Calculated properties

Compound  System  Theory  Remark  d$_{max}$(Ir-C) within the adsorbate [Å]  r$_{max}$(C–C), adsorbate-internal bonds [Å]
Ir(MeCp)(chd) adsorbed on Ir(111) precovered with 5.6 CO per nm²  1.61 nm² cell, chd: 1,3-cyclohexadiene  rev-vdW-DF2  includes a transfer of charge that depends on the cell, and is probably overstated  2.28  1.54